Calculated properties

Compound; Symmetry; System; Theory; Remark; Work function [eV]
V8Sn; -; (101) film, about 12 Å thick ({310} on the underlying cubic axes), with Ge for the outermost Sn; DFT-HSE06; -; 3.55
BaAu3Si (1 0 0) surface; I4mm, tetragonal; 7.0 Å thick film; DFT-PBEsol; -; 3.58
Y2Cu2GeSn (11-20) surface; P3m1, trigonal; 6.5 Å thick film; HISS; -; 4.17
Ti4In; -; (010) film, about 8 Å thick ({001} on the underlying tetragonal axes); HSE12; doubtful: the cells may be in different spin or electronic states, so their differences needn't come from the stated change; 3.63
ScGeTe; -; (100) slab, thickness ≈ 10 Å, indices referred to the ordered cell; DFT-r2SCAN; -; 4.53
Ti2NbRu3; -; (110) slab, roughly 9 Å in thickness, a {110} face of the cubic parent, outermost ruthenium substituted with aluminum; DFT-HSE06; -; 4.51
SrPtAgGa2; P4/nmm; (100) surface, 6.6 Å film; DFT-r2SCAN; -; 3.66
AgCu2Zn3 (1 1 0) surface; P4/mmm, tetragonal; 4.0 Å thick film; r2SCAN+SOC; -; 4.32